{"compound": "B32 InLi", "method": "LAK", "remark": "doubtful", "DOS near EF (about ±0.2 eV) [states/eV per atom]": 0.128}
{"compound": "AlBP2", "space_group": "Pm", "system": "+1% uniaxial strain along [001]", "method": "GGA-PBE", "direction-averaged hole mass mh (harmonic mean) [m_e]": 0.365, "ΔE vs. the undeformed cell [meV per atom]": 1.085, "applied uniaxial stress (σ > 0 for tension) [GPa]": 2.310}